Calculated properties

optB88-vdW//r2SCAN+rVV10 predicts that the reaction [C3H4F3S]* + HfCl4 → Cl* + [C3H4F3S]HfCl3 at a full inhibitor layer of CF3C2H4SH (bound by CF3C2H4SH + OH* → C3H4SF3* + H2O; 3.3 per nm²), less one molecule per cell, on amorphous HfO2 with 6.7 OH per nm² (1.19 nm² cell) (remark: not checked against measurements; in the adsorbed product the ligand only bridges to the surface; one patch of a glass that a learned potential made) has a reaction energy with the products still adsorbed, referenced to the separated reactants of -0.65 eV.